{"formula": "ScYO3", "sg": "Pnma, no. 62", "xc": "DFT (r2SCAN)", "(∂E_g/∂T)_V at 300 K [meV/K]": -0.68, "fixed-lattice el-ph contribution to ΔE_g(ZPR) [meV]": -574, "fixed-lattice el-ph ΔE_g(300 K) including ZPR [meV]": -678}
{"formula": "Sc2Se2S", "sg": "C2/m, no. 12", "case": "at 300 K", "xc": "DFT (r2SCAN)", "a-axis κ_ph within one 100 nm crystallite [W/(m·K)]": 3.0, "intragrain lattice thermal conductivity along b for a grain size of 100 nm [W/(m·K)]": 3.1, "κ_L ∥ c (within one 100 nm grain) [W/(m·K)]": 2.5}